compound & space group & system & theory & result \\
\hline
VHf2S2Se4 & Cm & - & vdW-DF2 & density of states within about 0.2 eV of the Fermi level 0.484 states/eV per atom; spin polarisation near the Fermi level 79.73 %; largest spin moment on one atom 1.189 μB \\
potassium cadmium chromium bromide KCdCrBr6 & P312 & -0.5% biaxial strain in the (0001) plane & HLE17 & largest spin moment on one atom 3.353 μB \\
Zr2GeAsTe2 & P-4m2 & - & DFT-LDA & calculated band gap 0.00 eV \\
calcium tin zinc oxide CaSnZn2O4 & P2/m & - & r2SCAN meta-GGA & density 5.957 g/cm³; mean distance to the nearest neighbour 2.214 Å; lattice constant a 5.606 Å; lattice constant b 3.283 Å; lattice constant c 5.641 Å; β of the conventional cell 108.3 ° \\